First-principles data

formula & space group & case & theory & remark & result \\
\hline
GeMgRb$_2$Te$_4$ & #121 & biaxially strained by +1.6% in the (100) plane & DFT (r2SCAN) & - & volume 36.7 Å^3/atom \\
FrCdICl2 & P4/mmm & - & LDA+SOC & doubtful: the cell and its end members may not have kept one structure & FrCdCl$_3$–FrCdI$_3$ mixing energy (Pm$\bar{3}$m endmembers as reference) 42.27 meV per atom \\
AlNbNiRu & #119 & P = 4 GPa & DFT (LDA) & - & volume 13.2 Å^3/atom \\
LaSnZn & #129 & keeping the MgLaSn lattice & rSCAN & - & calculated band-gap energy 0.00 eV \\
CdNi$_4$Sc & #216 & - & MS-B86bl & - & density of states N(E) averaged over approximately E$_F$ ± 0.2 eV 0.629 states/eV per atom \\
CuHfNb & #129 & - & hybrid DFT (HSE06) & without LO-TO splitting & maximum zone-center phonon frequency (no LO-TO splitting) 240 cm^-1 \\
Ru$_2$SbTa & #123 & - & DFT (PBEsol) & - & density of states N(E) averaged over approximately E$_F$ ± 0.2 eV 0.859 states/eV per atom; average Fermi velocity 3.791 10⁵ m/s; isotropic shear modulus μ (Hill approximation) 61.13 GPa; modulus of elasticity (Hill average) 169.0 GPa; C11 310.9 GPa; C12 206.2 GPa \\
GeTiZr & #129 & - & DFT (r2SCAN) & - & electron-phonon resistivity at 300 K 36.3 μΩ-cm \\
InAl5As6 & C222 & - & DFT (r2SCAN) & doubtful & effective mass of electrons 0.33 mₑ \\
SrZnCuGe2 & I-4m2 & - & hybrid DFT (HSE06) & - & density of states N(E) averaged over approximately E$_F$ ± 0.2 eV 0.179 states/eV per atom; isotropic shear modulus μ (Hill approximation) 49.67 GPa; modulus of elasticity (Hill average) 119.8 GPa; C11 136.6 GPa; C12 24.58 GPa; C13 39.59 GPa \\
CuIn3P2Se2 & P-4m2 & - & DFT (PBEsol) & - & B$_0$ 65 GPa \\
HgPb$_2$S$_5$Sn$_2$ & #8 & - & DFT (PBEsol) & - & volume 24.5 Å^3/atom \\